DFT results

We ran r²SCAN on a-InGaZnO (In:Ga:Zn = 4:2:3) with one O atom replaced by F (O site with Zn–O = 1.94 Å and In–O = 2.12, 2.24, 2.28 Å before defect formation, EF = E_CBM, chemical potentials from ½F₂ and ½O₂) (remark: a learned potential made the glass; not checked against measurements; one site in one model) and found that its E_form, charge state +1 is -1.26 eV.
When Al(CH3CH(CH2)CH3)(acac) adsorbed on Al/Ir-terminated IrAl(110) (acac: acetylacetonate) is calculated with optB88-vdW//rev-vdW-DF2 (remark: the same calculation in rev-vdW-DF2 missed its lab check), the E_f (vs. Al(s), CH₄(g), H₂O(g), H₂(g)) is 3.15 eV.
We ran r²SCAN+rVV10//rev-vdW-DF2 on cyclo[C(CHCH2)CH(O)CHCHCHCH] adsorbed on Ru(10-15) (remark: the same calculation in rev-vdW-DF2 missed its lab check) and found that its ΔE_form with CH₄, H₂O and H₂ gases as the energy reference is 6.56 eV.
When a-InGaZnO (In:Ga:Zn = 1:3:2) with one O atom replaced by F (O site with d(O–Ga) = 1.85 Å and d(O–In) = 2.09, 2.09 Å in the defect-free cell, εF at CBM, μ = ½E(F₂) and ½E(O₂)) is calculated with HISS (remark: a learned potential made the glass; not checked against measurements; one site in one model), the E_form, charge state +1 is -0.07 eV and the E_form, charge state -1 is -0.07 eV.